First-principles data

[r²SCAN] Ge3SnTe4 (space group I-42m) (remark: doubtful: it relaxed to a cell whose proportions differ from the given one's by over 8%): density of states within about 0.2 eV of the Fermi energy = 0.379 states/eV per atom
[r²SCAN] In4NPAs2 (space group P3m1): density of states within about 0.2 eV of the Fermi energy = 0.080 states/eV per atom